Calculated properties

Task: estimate the PET-OMat-S (machine-learned potential) result for La3Tl3Se2STe3 [Cm, monoclinic].
Answer: cell volume per atom 35.2 Å3/atom

Q: What does MACE-MPA-0 (machine-learned potential) give for Sr2AgCuO4 [C2/m, monoclinic]?
A: The cell volume per atom is 15.3 Å3/atom.

Q: What does PBEsol give for Hf2N2Se [P-3m1, trigonal]?
A: The cell volume per atom is 14.7 Å3/atom.

Q: What does r²SCAN+D3(BJ) give for Ti3SeO5 [P31m, trigonal]?
A: The cell volume per atom is 14.8 Å3/atom.